Simulation summary

PBEsol on r2SCAN geometries gives an Os-for-Ni substitution in orthorhombic NiSi (nickel monosilicide) [Pnma, orthorhombic] (Δμ_i ≤ 0 and vacancy E_f ≥ 0 as the only bounds on the rich limits, no limits from other compounds) (remark: not checked against measurements) a dissolution energy of Os from bulk Os (Ni-rich) of 0.63 eV and a dissolution energy of Os from bulk Os (Si-rich) of -0.55 eV.
r2SCAN+rVV10 on rescaled r2SCAN geometries gives an interstitial P atom in cubic Pt (platinum) [Fm-3m, cubic] (most favorable site, P 6-fold coordinated to Pt, μ_P referenced to PH₃ consumed and H₂ formed) (remark: not checked against measurements; run without spin, though r2SCAN would give the crystal moments) a dissolution energy neglecting zero-point vibrations of 0.48 eV and a dissolution energy with r2SCAN zero-point correction of 0.32 eV.
r2SCAN+rVV10 on rescaled r2SCAN geometries gives Cl trapped at a vacancy of Al in hexagonal Ti₂AlN [P6₃/mmc, hexagonal] (Cl coordinated by 3 Ti, vacancy formation energy included, Cl referenced to Cl₂ gas and removed Al to elemental Al) (remark: not checked against measurements) a dissolution energy neglecting zero-point vibrations of 1.39 eV and a dissolution energy with r2SCAN zero-point correction of 1.42 eV.
r²SCAN gives interstitial Co in amorphous SrTiO₃ (total cell charge 0, mean over cells of the lowest-energy site) (remark: not checked against measurements; a learned potential made the glass) a dissolution energy relative to bulk Co of 1.99 eV and a solution energy relative to a free Co atom of -2.64 eV.
optB86b-vdW on r2SCAN geometries gives an interstitial Ni atom in hexagonal Ta₂AlC [P6₃/mmc, hexagonal] (remark: not checked against measurements) a dissolution energy of Ni, referenced to bulk Ni of -0.03 eV.
PBEsol on r2SCAN geometries predicts that an extra nickel atom in H-free silicon oxycarbide glass containing 9% C (q = -1, midgap Fermi level, mean over the most stable site in each supercell) (remark: not checked against measurements; the glass is a bond-switching model) has a dissolution energy relative to bulk Ni of 3.44 eV and a solution energy relative to a free Ni atom of -2.02 eV.
r²SCAN predicts that a Cd-for-N substitution in tetragonal TiAlN₂ [I4₁/amd, tetragonal] (alloy with an ordered atomic arrangement) (remark: not checked against measurements) has an E_sol(Cd) vs. bulk Cd and N₂ of 13.22 eV.
r²SCAN gives interstitial K in amorphous Ta₃₉Al₁₄N₄₇ (relaxed from the largest voids, site-averaged) (remark: not checked against measurements; a learned potential made the glass) a dissolution energy relative to bulk K of 2.18 eV.
r²SCAN predicts that an extra La atom in amorphous SiO2 of low density (charge +1, Fermi level at mid-gap, mean over cells' lowest sites) (remark: not checked against measurements; the glass is a bond-switching model) has a dissolution energy relative to bulk La of -1.33 eV and a solution energy relative to a free La atom of -5.26 eV.
optB86b-vdW on r2SCAN geometries predicts that a Ga-for-Ti substitution in cubic RuTi [Pm-3m, cubic] (remark: not checked against measurements) has a heat of solution of gallium (references: bulk Ga and bulk Ti) of 0.20 eV.
PBE0-D3(BJ) on r2SCAN+rVV10 geometries predicts that one Kr atom in La₂Si₂O₇ in the amorphous state (most stable site in a single supercell, center 1.35 Å from the nearest unperturbed host atom, shortest guest–host distance d(Kr–O) = 3.02 Å) (remark: not checked against measurements; a learned potential made the glass; bonds of the glass change; counted from a lower form of the glass) has a solution energy (relative to the free gas, negative if bound) of 0.40 eV.
PBE0-D3(BJ) on r2SCAN+rVV10 geometries gives one Ar atom in InGaZnO₄ in the amorphous state (most stable site in a single supercell, center 1.24 Å from the nearest unperturbed host atom, shortest guest–host distance d(Ar–O) = 2.67 Å) (remark: not checked against measurements; a learned potential made the glass; bonds of the glass change) a solution energy (relative to the free gas, negative if bound) of 1.43 eV.
PBEsol on r2SCAN geometries predicts that a Ca-for-Si substitution in cubic CoSi₂ (cobalt disilicide) [Fm-3m, cubic] (Δμ_i ≤ 0 and vacancy E_f ≥ 0 as the only bounds on the rich limits, no limits from other compounds) (remark: not checked against measurements) has a dissolution energy of Ca from bulk Ca (Co-rich) of 2.15 eV and a dissolution energy of Ca from bulk Ca (Si-rich) of 3.02 eV.
r²SCAN gives an interstitial N atom in cubic Ta (tantalum) [Im-3m, cubic] (N absorbed from N₂ gas into its preferred site, coordinated to 6 Ta) (remark: this method missed its lab check on heats of solution) a dissolution energy neglecting zero-point vibrations of -2.94 eV and a zero-point-corrected energy of solution ΔE_sol of -2.91 eV.
PBEsol on rescaled r2SCAN geometries gives Cl trapped at a vacancy of Ti in hexagonal TiB₂ (titanium diboride) [P6/mmm, hexagonal] (6 B and 2 Ti around Cl, counting Ti vacancy formation relative to pure Ti, Cl supplied by HCl with loss of H₂) (remark: not checked against measurements) a dissolution energy neglecting zero-point vibrations of 10.98 eV and a dissolution energy with r2SCAN zero-point correction of 10.98 eV.
PBEsol on rescaled r2SCAN geometries predicts that an interstitial O atom in hexagonal TaSi₂ (tantalum disilicide) [P6₂22, hexagonal] (lowest-energy site, O referenced to gas-phase O₂) (remark: not checked against measurements) has a dissolution energy neglecting zero-point vibrations of -0.09 eV and a dissolution energy with r2SCAN zero-point correction of -0.06 eV.
optB86b-vdW on r2SCAN geometries predicts that La on Si's site in MoSi2 [I4/mmm] (rich limits set by the pure elements or spontaneous vacancies, ignoring other compounds) (remark: not checked against measurements; may not be converged with the cell's size) has a dissolution energy of La from bulk La (Mo-rich) of 3.68 eV and a dissolution energy of La from bulk La (Si-rich) of 4.37 eV.
RPBE on r2SCAN geometries predicts that a vanadium-for-Al substitution in cubic Mo₃Al [Pm-3n, cubic] (remark: not checked against measurements) has a heat of solution of vanadium (references: bulk V and bulk Al) of 1.08 eV.
optB86b-vdW on r2SCAN geometries predicts that a Nb-for-Ru substitution in cubic RuAl (ruthenium aluminide) [Pm-3m, cubic] (Δμ_i ≤ 0 and vacancy E_f ≥ 0 as the only bounds on the rich limits, no limits from other compounds) (remark: not checked against measurements) has a dissolution energy of Nb from bulk Nb (Ru-rich) of 0.67 eV and a dissolution energy of Nb from bulk Nb (Al-rich) of -0.59 eV.
r²SCAN predicts that Sn on Ni's site in Ni3Si [Pm-3m] (rich limits set by the pure elements or spontaneous vacancies, ignoring other compounds) (remark: not checked against measurements) has a dissolution energy of Sn from bulk Sn (Ni-rich) of 1.97 eV and a dissolution energy of Sn from bulk Sn (Si-rich) of 1.39 eV.
RPBE on rescaled r2SCAN geometries gives O trapped at a vacancy of N in tetragonal TiTaN₂ [I4₁/amd, tetragonal] (O adjacent to 3 Ta, 3 Ti, 2 N (vacancy creation included, O from H₂O → H₂ release, removed N to the pure element)) (remark: not checked against measurements; the real crystal is probably full of vacancies, unlike this ideal one) a dissolution energy neglecting zero-point vibrations of 1.02 eV and a dissolution energy with r2SCAN zero-point correction of 0.79 eV.
optB86b-vdW on r2SCAN geometries predicts that Ir on Pd's site in Pd2Si [P-62m] (the lowest of the inequivalent sites) (remark: not checked against measurements) has a heat of solution of iridium (references: bulk Ir and bulk Pd) of 0.32 eV.
RPBE on rescaled r2SCAN geometries gives an interstitial S atom in tetragonal RuO₂ (ruthenium dioxide) [P4₂/mnm, tetragonal] (lowest-energy site, S coordinated by 3 O, host Ru atoms relaxed off their lattice sites, S supplied by H₂S releasing H₂) (remark: not checked against measurements; run without spin, though r2SCAN would give the crystal moments) a dissolution energy neglecting zero-point vibrations of 3.95 eV and a dissolution energy with r2SCAN zero-point correction of 3.94 eV.
PBEsol on r2SCAN geometries gives an extra Pt atom in amorphous Ni50Ta50 (relaxed from the largest voids, mean over sites) (remark: not checked against measurements; a learned potential made the glass) a dissolution energy relative to bulk Pt of -0.54 eV and an insertion energy at the transition state of the easiest hop, with respect to bulk Pt of 1.22 eV.
RPBE on r2SCAN geometries predicts that Ni on Si's site in RhSi [Pnma] (rich limits set by the pure elements or spontaneous vacancies, ignoring other compounds) (remark: not checked against measurements) has a dissolution energy of Ni from bulk Ni (Rh-rich) of 1.00 eV and a dissolution energy of Ni from bulk Ni (Si-rich) of 2.58 eV.
r2SCAN+rVV10 gives one CH4 molecule in GeSe₂ in the amorphous state (most stable site in a single supercell, center 3.27 Å from the nearest unperturbed host atom, shortest guest–host distance d(H–Se) = 2.88 Å) (remark: not checked against measurements; a learned potential made the glass) a solution energy (relative to the free gas, negative if bound) of -0.23 eV and a ZPE correction to the solution energy of 0.05 eV.
HSE06 on r2SCAN geometries gives an extra Sn atom in amorphous Zr2Al2O7 (charge +2, Fermi level at mid-gap, mean over cells' lowest sites) (remark: not checked against measurements; a learned potential made the glass) a solution energy relative to a free Sn atom of -2.20 eV.
r2SCAN+rVV10 on rescaled r2SCAN geometries gives an interstitial Cl atom in cubic PtAl₂ (platinum dialuminide) [Fm-3m, cubic] (ground-state site, Cl displaces host Pt from its site, 8-fold Al coordination, ejected Pt off the lattice, Cl from gaseous Cl₂) (remark: not checked against measurements; the lowest interstitial has a host atom off its site, which may take a high barrier to reach; in the undisturbed crystal it would dissolve less, bind to vacancies much more strongly and perhaps move faster) a dissolution energy neglecting zero-point vibrations of 0.23 eV and a dissolution energy with r2SCAN zero-point correction of 0.24 eV.
r2SCAN+rVV10 on rescaled r2SCAN geometries gives interstitial O in NbB2 [P6/mmm] (most stable site, O next to 2 B, O taken from H2O with release of H2) (remark: not checked against measurements; the real crystal is probably full of vacancies, unlike this ideal one) a dissolution energy neglecting zero-point vibrations of 4.08 eV and a dissolution energy with r2SCAN zero-point correction of 3.91 eV.
r²SCAN gives a Ti-for-Si substitution in orthorhombic ZrSi₂ (zirconium disilicide) [Cmcm, orthorhombic] (most stable of the symmetry-inequivalent sites, chemical-potential limits from the pure elements or the onset of spontaneous vacancies, other compounds neglected) (remark: not checked against measurements) a dissolution energy of Ti from bulk Ti (Zr-rich) of -0.27 eV and a dissolution energy of Ti from bulk Ti (Si-rich) of 0.52 eV.
r²SCAN gives an extra Pd atom in hydrogenated amorphous silicon carbonitride (SiCN:H) with 39% H (charge +1, Fermi level at mid-gap, mean over cells' lowest sites) (remark: not checked against measurements; the glass is a bond-switching model) a dissolution energy relative to bulk Pd of 2.61 eV and a solution energy relative to a free Pd atom of -1.49 eV.
r²SCAN gives a Pt-for-Nb substitution in trigonal Nb₂N (diniobium nitride) [P-31m, trigonal] (remark: not checked against measurements) a heat of solution of platinum (references: bulk Pt and bulk Nb) of 2.40 eV.